{"compound": "a-InGaZnO (In:Ga:Zn = 10:1:1)", "system": "O atom (bonded to 3 In; 3.04 Å from the defect) at interstitial H (charge -1; as H on metal; nearest metals In at 1.8 Å, Zn at 2.7 Å, In at 2.9 Å, In at 3.3 Å and Ga at 3.3 Å)", "method": "LAK on r2SCAN geometries", "remark": "such values missed their lab check; a learned potential made the glass; the structure isn't a minimum in HSE06; usually not the lowest form at this charge", "electric quadrupole coupling constant C_Q of the O-17 nucleus [MHz]": 4.47}
{"compound": "a-In-Zn-O (cation ratio In:Zn = 1:1)", "system": "O atom (bonded to 3 In and 1 Zn; 3.94 Å from the defect) at interstitial H (charge -1; as a hydroxyl; nearest metals In at 2.5 Å, In at 2.5 Å, In at 2.7 Å, Zn at 2.8 Å and In at 2.9 Å)", "method": "r2SCAN meta-GGA", "remark": "such values missed their lab check; a learned potential made the glass; it may ionize in a larger cell; metals trap two of the electrons, and in HSE06 such forms are almost never as stable as charge +1", "electric quadrupole coupling constant C_Q of the O-17 nucleus [MHz]": -1.99, "asymmetry parameter of the nuclear quadrupole interaction": 0.70}